First-principles data

formula	space group	case	functional	result
Bi4O7	P-1	+3% biaxial strain in the (100) plane, other dimensions held	r2SCAN meta-GGA	average nearest-neighbor distance 2.129 Å; shortest Bi–neighbor distance in the first coordination shell 2.067 Å; largest Bi–ligand distance in the first coordination shell 2.948 Å
Sn2SiC	P3m1	+2% [0001] uniaxial strain, lateral dimensions fixed	r2SCAN meta-GGA	average nearest-neighbor distance 2.331 Å; shortest C–neighbor distance in the first coordination shell 2.236 Å; largest C–ligand distance in the first coordination shell 2.341 Å
CaNiAgSi2	I-4m2	lattice parameters set to CaNiCuSi2 values	r2SCAN meta-GGA	average nearest-neighbor distance 2.473 Å; ⟨d⟩ from the Ag site to its 4 NNs 2.380 Å
K2NaIrH6	Fm-3m	under biaxial strain of +1.6% in the (110) plane, other dimensions fixed	r2SCAN meta-GGA	average nearest-neighbor distance 1.987 Å; shortest Ir–neighbor distance in the first coordination shell 1.685 Å; largest Ir–ligand distance in the first coordination shell 1.686 Å
MgCdHg4Te6	P3m1	under biaxial strain of +1.5% in the (0001) plane, other dimensions fixed	r2SCAN meta-GGA	average nearest-neighbor distance 2.858 Å; shortest Te–neighbor distance in the first coordination shell 2.825 Å; largest Te–ligand distance in the first coordination shell 2.882 Å
Sc3Au2Sn3	P-62m	lattice parameters set to Sc3Ir2Sn3 values	r2SCAN meta-GGA	average nearest-neighbor distance 2.856 Å; ⟨d⟩ from the Au site to its 11 NNs 2.926 Å
MnBeZn2O4	I-42m	lattice parameters set to MgBeZn2O4 values	HSE06 hybrid DFT	average nearest-neighbor distance 1.774 Å; ⟨d⟩ from the Mn site to its 4 NNs 2.033 Å
MgHg3S2Te2	Amm2	lattice parameters set to CdHg3S2Te2 values	r2SCAN meta-GGA	average nearest-neighbor distance 2.632 Å; ⟨d⟩ from the Mg site to its 4 NNs 2.660 Å
In5GaAs6	P31m	on the lattice of In5GaP6	r2SCAN meta-GGA	average nearest-neighbor distance 2.477 Å; ⟨d⟩ from the As site to its 4 NNs 2.526 Å
Cd3SnS3Te	R3m	lattice parameters set to Cd3ZnS3Te values	HSE06 hybrid DFT	average nearest-neighbor distance 2.582 Å; ⟨d⟩ from the Sn site to its 4 NNs 2.768 Å
W4GaGeC2	P-6m2	lattice parameters set to V4GaGeC2 values	r2SCAN meta-GGA	average nearest-neighbor distance 2.195 Å; ⟨d⟩ from the W site to its 3 NNs 2.068 Å
Hg2Zn2Se3Te	Pm	lattice parameters set to Cd2Zn2Se3Te values	r2SCAN meta-GGA	average nearest-neighbor distance 2.523 Å; ⟨d⟩ from the Hg site to its 4 NNs 2.672 Å
WRu3Si4	R3	strained +2.25% in shear between [11-20] and [1-100]	r2SCAN meta-GGA	average nearest-neighbor distance 2.390 Å; shortest W–neighbor distance in the first coordination shell 2.455 Å; largest W–ligand distance in the first coordination shell 2.909 Å
Ge5C	P-6m2	lattice parameters set to Si5C values	r2SCAN meta-GGA	average nearest-neighbor distance 2.143 Å; average distance from the Ge site to the atoms in its nearest-neighbour shell 2.242 Å
Sr2CuInO3S	P4/nmm	under biaxial strain of +1.6% in the (001) plane, other dimensions fixed	HSE06 hybrid DFT	average nearest-neighbor distance 2.281 Å; shortest In–neighbor distance in the first coordination shell 2.084 Å; largest In–ligand distance in the first coordination shell 2.109 Å
YRu2Ga2C	P4/mmm	lattice parameters set to YFe2Ga2C values	r2SCAN meta-GGA	average nearest-neighbor distance 2.195 Å; ⟨d⟩ from the Ru site to its 2 NNs 1.914 Å
Mg2CdHgSe4	Pm	lattice parameters set to Mg2CdHgTe4 values	DFT (PBEsol)	average nearest-neighbor distance 2.670 Å; ⟨d⟩ from the Se site to its 4 NNs 2.715 Å
HfNbCSn	P-6m2	lattice parameters set to VNbCSn values	r2SCAN meta-GGA	average nearest-neighbor distance 2.344 Å; ⟨d⟩ from the Hf site to its 3 NNs 2.188 Å
L12 Fe3Ga	Pm-3m	strained +3% in shear between [001] and [110]	r2SCAN meta-GGA	average nearest-neighbor distance 2.547 Å; shortest Ga–neighbor distance in the first coordination shell 2.547 Å; largest Ga–ligand distance in the first coordination shell 2.602 Å
Ti3Pt4	I4/mmm	+1.6% [100] uniaxial strain, lateral dimensions fixed	r2SCAN meta-GGA	average nearest-neighbor distance 2.638 Å; shortest Ti–neighbor distance in the first coordination shell 2.590 Å; largest Ti–ligand distance in the first coordination shell 3.399 Å
Ga3NSb2	Pmm2	lattice parameters set to Ga3NAs2 values	r2SCAN meta-GGA	average nearest-neighbor distance 2.151 Å; ⟨d⟩ from the Sb site to its 4 NNs 2.492 Å
ZrSn2S4Se2	P3m1	+3% [11-20] uniaxial strain, lateral dimensions fixed	r²SCAN+D3(BJ)	average nearest-neighbor distance 2.592 Å; shortest Se–neighbor distance in the first coordination shell 2.670 Å; largest Se–ligand distance in the first coordination shell 2.712 Å
Au3AsTe4	I-42m	under biaxial strain of +2.25% in the (001) plane, other dimensions fixed	r2SCAN meta-GGA	average nearest-neighbor distance 2.746 Å; shortest As–neighbor distance in the first coordination shell 2.768 Å; largest As–ligand distance in the first coordination shell 2.768 Å
Zr2PdZn3In2	P-4m2	lattice parameters set to Zr2PdCu3In2 values	r2SCAN meta-GGA	average nearest-neighbor distance 2.764 Å; ⟨d⟩ from the Zn site to its 8 NNs 2.790 Å
CdAlAsS	R3m	lattice parameters set to CdGaAsS values	r2SCAN meta-GGA	average nearest-neighbor distance 2.404 Å; ⟨d⟩ from the Al site to its 4 NNs 2.419 Å
NbPt3	P4/mmm	lattice parameters set to MoPt3 values	DFT (PBEsol)	average nearest-neighbor distance 2.735 Å; ⟨d⟩ from the Nb site to its 12 NNs 2.744 Å
Cd6HfO8	Fm-3m	lattice parameters set to Ca6HfO8 values	r2SCAN meta-GGA	average nearest-neighbor distance 2.254 Å; ⟨d⟩ from the Cd site to its 6 NNs 2.393 Å
Zn7S3Te4	Imm2	strained +1.5% in shear between [001] and [100]	HSE06 hybrid DFT	average nearest-neighbor distance 2.468 Å; shortest S–neighbor distance in the first coordination shell 2.352 Å; largest S–ligand distance in the first coordination shell 2.477 Å
Sc4Al2CN	P-3m1	on the lattice of Sc4Ga2CN	DFT (PBEsol)	average nearest-neighbor distance 2.408 Å; ⟨d⟩ from the Al site to its 12 NNs 3.114 Å
Mg2Al2Te4Se	P-3m1	+1% [1-100] uniaxial strain, lateral dimensions fixed	HSE06+D3	average nearest-neighbor distance 2.654 Å; shortest Se–neighbor distance in the first coordination shell 2.835 Å; largest Se–ligand distance in the first coordination shell 2.854 Å
Pb3Ge5	R3m	on the lattice of Sn3Ge5	r2SCAN meta-GGA	average nearest-neighbor distance 2.542 Å; ⟨d⟩ from the Pb site to its 4 NNs 2.785 Å
La3MgN	P4/mmm	lattice parameters set to La3ZnN values	r2SCAN meta-GGA	average nearest-neighbor distance 2.594 Å; ⟨d⟩ from the Mg site to its 8 NNs 3.270 Å